DFT results

[transition-state theory on r2SCAN+rVV10] (101)-oriented α-cristobalite SiO₂ with single ≡Si–OH groups at a surface concentration of 4.9 nm⁻², reaction O-H* + Ru(PhEt)(Et-chd) → O-Ru(PhEt)(Et-chd·H)* (Ru(PhEt)(Et-chd) = (1-ethyl-1,4-cyclohexadiene)(ethylbenzene)ruthenium), 1.63 nm² supercell, gas pressure 10 Pa (remark: this method missed its lab check on sticking probabilities; a lower path may exist; the product can fall back, so it assumes a further step that takes 1 s): log10 of the net rate per site in s⁻¹ at 150 °C, ignoring competing reactions = -9.9, log10 of the net rate per site in s⁻¹ at 250 °C, ignoring competing reactions = -11.0, log10 of the net rate per site in s⁻¹ at 350 °C, ignoring competing reactions = -11.8, log10 of the net rate per site in s⁻¹ at 450 °C, ignoring competing reactions = -12.3
[transition-state theory on rev-vdW-DF2//r2SCAN+rVV10] clean W(110), reaction Hf(NMe2)4 → C8H23HfN4* + H* (by C-H scission; Hf(NMe2)4 = tetrakis(dimethylamido)hafnium) at a full inhibitor layer of phenylphosphonic acid (bound by PhPO3H2 → PC6H6O3* + ½ H2; 2.0 per nm²), less one molecule per cell,, 1.48 nm² supercell, gas pressure 10 Pa (remark: not checked against measurements; assumes that the H is carried off; with estimated vibrations): log10 of the net rate per site in s⁻¹ at 150 °C, ignoring competing reactions = 4.1, log10 of the net rate per site in s⁻¹ at 250 °C, ignoring competing reactions = 4.1, log10 of the net rate per site in s⁻¹ at 350 °C, ignoring competing reactions = 4.0